First-principles data

[rev-vdW-DF2] platinum zirconium titanium selenide PtZrTiSe6 [#8] (remark: doubtful: the gap is so narrow that the bands may be inverted): hole mass (harmonic mean over directions) = 0.484 m_e
[MACE-MPA-0 (machine-learned potential)] SbGaO2Se [#99]: lowest optical phonon at the zone centre (negative if imaginary) = 57.77 cm⁻¹